First-principles data

Q: What does r2SCAN meta-GGA give for interstitial O in amorphous In-Ga-Zn oxide (In:Ga:Zn = 3:1:1) (at a site where it rests at charge 0 as a peroxide ion, with O bonded to Ga at 2.08 Å, In at 2.11 Å, and O bonded to In at 2.18 Å, In at 2.24 Å, In at 2.43 Å) (remark: a learned potential made the glass; not checked against measurements, and a related check on crystals missed; a single hole may be bound too weakly; one site in one model; a lower form of another sort isn't counted)?
A: The effective correlation energy U is -0.23 eV.